Compound & Theory & Result \\
\hline
Tl/InP(001) & r²SCAN & interface energy per unit area 0.750 J/m^2 \\
Zn₃Mo₂O₉(001) with a KF(100) overlayer & r2SCAN+rVV10 with HSE06 band edges & ΔEv (film relative to the substrate) -2.08 eV; ΔEc (film relative to the substrate) 1.92 eV \\
Fm-3m LiCl(100) on Fm-3m MgO(100) & r2SCAN+rVV10 & work per unit area to separate the interface into two free surfaces 0.325 J/m^2; shortest nearest-neighbour distance across the interface 2.01 Å; interface dipole (ID) 0.531 eV \\
InAs/In₀.₅Al₀.₅As₀.₈₇₅Sb₀.₁₂₅ heterojunction on InAs₀.₇₅P₀.₂₅(001) & HSE06 with spin–orbit coupling & ΔEc (second layer relative to the first layer) 0.618 eV; ΔEv (first layer relative to the second layer) 0.0806 eV; computed band gap Eg of the first layer 0.308 eV; computed band gap Eg of the second layer 1.01 eV \\